Simulation summary

Ir2Si2Sr [I4/mmm], neutral Si-site vacancy (VSi), 45-atom cell
functional: HSE06 hybrid DFT
density of states within about 0.4 eV of the Fermi energy: 0.254 states/eV per atom

Sr2ZnGeN [P21/m]
functional: optB88-vdW
remark: doubtful: it includes the strain energy of another functional's geometry
heat of formation: -0.67 eV/atom

Pt4S5SeTe2 [P1]
functional: MACE-MPA-0 (machine-learned potential)
remark: doubtful: it includes the strain energy of another functional's geometry
mixing energy relative to Pt2Se3Te and Pt2S3Te in the Cm structure: 10.51 meV/atom

AlCl6Fr2Na [Fm-3m], (110) face, 10.9 Å film
functional: r2SCAN+rVV10
VBM depth below vacuum: 6.76 eV

As2Be2LiNa [P-3m1], neutral Be self-interstitial (Be_i), 54-atom cell
functional: rMS-RPBEl
remark: doubtful: the moment doesn't fit the electron count, so bands are partly filled on this k-mesh
cell spin magnetic moment: 0.749 μB
largest local spin magnetic moment μ_spin: 0.157 μB

Mo2Nb2V3 [R-3m], (0001) face, 18.7 Å film
functional: DFT (PBEsol)
E_surf: 3.08 J/m2

InPb3Zr5 [P63/mcm], Na at the Zr position (NaZr) (7-fold site), 1 in 20
functional: DFT-LDA
remark: doubtful: it includes the strain energy of another functional's geometry
substitution energy: 1.31 eV

BaF6Pb [R-3], (11-20) face, 7.4 Å film
functional: HSE06 hybrid DFT
computed minimum direct band gap: 5.828 eV

InN3ScY [P4/nmm], (100) face, 9.9 Å film
functional: DFT (PBEsol)
E_surf: 2.04 J/m2

PtTe5 [P2/m]
functional: r2SCAN+SOC
density of states within about 0.2 eV of the Fermi energy: 0.220 states/eV per atom

Al8CuRh2 [C2/m]
functional: r2SCAN meta-GGA
lattice parameter a: 6.943 Å
unit cell dimension b: 13.57 Å
lattice constant c: 4.696 Å

AuIn5Sc [P4/mmm], neutral In antisite on the Au site (InAu), 28-atom cell, from the pure elements
functional: r2SCAN meta-GGA
E_form: 1.51 eV